Calculated properties

Formula; Space group; System; Functional; Remark; Result
LuZrCdTl5 intermetallic; P4/mmm; -; r²SCAN; -; magnetization M 0.00 μB/atom
cadmium scandium indium oxide (CdSc4InO8); F-43m; -; r²SCAN; -; "ρ 4.81 g/cm^3; energy relative to competing phases 127 meV per atom; E_coh 6.07 eV atom⁻¹; total density of states (TDOS) at EF 0.25 per eV per atom"
lanthanum rhodium carbide (LaRhC); P42/mmc; spin-orbit: if heavy; phonons alone in r2SCAN, at 300 K; -; "electron-phonon resistivity ρe-ph at T = 300 K 15.51 μΩ-cm; electron mean free path λ at 300 K (r2SCAN, with any SOC correction) 9.6 nm"
Ba2CuTaO6; Fm-3m; temperature: 300; r2SCAN+U; without scattering by spins; "largest eigenvalue of κ_lat (r2SCAN+U, phonon BTE, T = 300 K) 7.30 W m-1 K-1; average lattice thermal conductivity of the isotopically pure crystal at 300 K (BTE, r2SCAN+U) 7.34 W m-1 K-1; κL along a at 300 K (BTE, r2SCAN+U) 7.30 W m-1 K-1; lattice contribution to the thermal conductivity along b at 300 K (Peierls–Boltzmann equation, r2SCAN with a Hubbard U correction) 7.30 W m-1 K-1; c-axis lattice thermal conductivity at 300 K from the Boltzmann transport equation with r2SCAN+U 7.30 W m-1 K-1"
nickel gallium aluminum oxide (NiGaAlO4); Imma; -; Boltzmann equation in r2SCAN+U+rVV10; without scattering by spins; "smallest principal value of the lattice thermal conductivity tensor at 300 K from the Boltzmann transport equation with r²SCAN+U 27.42 W m-1 K-1; lattice thermal conductivity anisotropy κ_max/κ_min at 300 K (r2SCAN+U, BTE) 1.02; directionally averaged lattice thermal conductivity κ_lat at 300 K from r2SCAN+U with van der Waals corrections 27.8 W m-1 K-1"
manganese tantalum oxide (Mn3Ta2O8); C2/c; temperature: 300; Boltzmann equation in r2SCAN+U; -; "r2SCAN+U average phonon linewidth-to-frequency ratio at 300 K 2.6 %; proportion of κ_lat due to intermode phonon tunnelling at 300 K (Boltzmann transport, r²SCAN+U) 15.69 %"
bismuth copper oxide (BiCuO3); Pnma; temperature: 300; Boltzmann equation in PET-MAD, on a structure that the potential relaxed and DFT didn't; -; "MLIP-BTE fraction of phonon thermal conductivity arising from intermode tunneling at 300 K 6.16 %; four-phonon scattering fraction for heat-carrying phonons at 300 K (BTE, MLIP) 11.6 %; mean free path above which phonons carry half of the heat at 300 K (Boltzmann transport, machine-learned potential) 23.8 nm; 300 K lattice thermal conductivity (LTC) along a from the Peierls–Boltzmann equation using a machine-learned potential 2.66 W m-1 K-1; MLIP-BTE κl ∥ b at 300 K 4.76 W m-1 K-1; κL,c(300 K) from MLIP + phonon BTE 2.83 W m-1 K-1"
RbKSi6As6; Pmc21; -; r²SCAN; -; ion-clamped dielectric constant (r²SCAN) 7.60
(11-20)-oriented Zn4Pr2AsSe3S2 surface; R3m; -; PBEsol; -; workfunction 3.87 eV
beryllium diphosphide; P21/c; carriers: holes; HSE06 with spin-orbit coupling where it matters, averaged at 300 K, over all directions; -; direction-averaged hole mass from HSE06 0.47 m₀
Ca2LaO4F3; Cmcm; -; r²SCAN; -; energy relative to competing phases 88 meV per atom
lanthanum lutetium telluride (LaLu3Te6); C2/m; -; HSE06; -; "computed minimum direct band gap 2.09 eV; ρ 6.59 g/cm^3; energy relative to competing phases -1 meV per atom"
vanadium monoxide; Pmmn; -; r²SCAN; -; "noncollinear stabilization energy relative to the most stable collinear configuration 0.0 meV per magnetic atom; stabilisation energy of non-collinear magnetic order at fixed crystal structure 0.0 meV per magnetic atom; noncoplanar energy gain ΔE vs. the lowest collinear or coplanar spin arrangement 0.0 meV per magnetic atom; energy gain of the lowest magnetic state found (collinear or noncollinear) over the trial's own order 0.0 meV per magnetic atom; m_net per magnetic atom (spins free to rotate) 0.00 Bohr magnetons; net magnetization μ₀M with unconstrained spin directions 0.00 T"
titanium indium nitride (Ti3InN); Cmcm; (011) slab; r²SCAN; -; surface energy 1.81 J/m^2
Ba2Ag17 intermetallic; R-3m; -; r2SCAN, from the optical spectrum; -; plasma frequency of the Drude term 3.95 eV
NdSr3Ge4O12; P4/mmm; -; r2SCAN+rVV10; -; "fraction of incident solar radiation absorbed by a flat surface 59 %; average C_abs/V of a small sphere in water (λ = 700–1350 nm) 36.5 μm² per μm³; average C_abs/V of a small sphere in water (λ = 400–700 nm) 1.2 μm² per μm³"
V5Si3B; P63/mcm; -; r²SCAN; -; computed electronic band gap 0.00 eV
nickel niobate; P42/mnm; -; r2SCAN+U, with HSE06's ε∞; -; maximum zone-center phonon frequency with LO-TO splitting 857 1/cm
titanium tantalum gallium hydride (Ti2TaGaH); P4/mmm; (111) slab; r²SCAN; -; surface energy 1.88 J/m^2
indium gallium nitride (InGa5N6); P31m; -; HSE06; -; magnetization M 0.00 μB/atom
CoGaAl intermetallic; Pnma; (101) slab, no spin; r²SCAN; -; workfunction 4.14 eV
Gd2Mn2Ni6Cu9 intermetallic; R-3m; -; r²SCAN; -; magnetization M 0.00 μB/atom
lithium nickel oxide (LiNi4O5); I4/m; double counting: following, bands: r2scan, kelvin: 600; r2SCAN+DMFT at 600 K; -; "relative change in resistivity for a tenfold reduction in the assumed scattering rate 6 %; electronic contribution to the thermal conductivity of the paramagnetic phase at 600 K (DMFT) 3.4 W m-1 K-1"
HfZrO4; P-4m2; -; r²SCAN; -; "high-frequency dielectric constant 4.90; lowest optical phonon frequency ω_opt(Γ) 78 1/cm; maximum zone-center phonon frequency with LO-TO splitting 735 1/cm; mean infrared-active phonon frequency 84 1/cm"
iron cobalt beryllium silicide (FeCo2Be3Si2); P4/mmm; -; r²SCAN; -; "ρ 5.70 g/cm^3; E_coh 4.59 eV atom⁻¹; total density of states (TDOS) at EF 0.232 per eV per atom"
cesium metagermanate; Cmcm; -; r2SCAN0, of the electrons alone, at long wavelengths; -; "linear birefringence 0.039; n 1.649"
LaPd4Au; F-43m; -; r²SCAN; -; bulk modulus B0 134 GPa
K2Hf3O6(O2); Pmmn; -; r2SCAN0; without LO-TO splitting; highest optical phonon frequency at Γ 993 1/cm
BeAg2SiSe4; I-4; donors: 10, acceptors: 10, bias: 0.3; Kwant, on bands from HSE06 with spin-orbit coupling; -; "reverse tunneling current at VR = 0.3 V 2.7 log₁₀ of A/cm²; zero-bias tunneling resistance -2.4 log₁₀ of Ω cm²; J_peak (forward tunnelling) 0.8 log₁₀ of A/cm²"
YBiSe2; R-3m; -; r2SCAN+rVV10; -; bulk modulus B0 50 GPa
Sc2Tb2BaLi2Te6; R-3m; -; r²SCAN; -; enthalpy of formation -1.44 eV atom⁻¹
lutetium sulfide (LuS2); P21/c; (112) slab; r2SCAN+rVV10; -; ionization potential 4.89 eV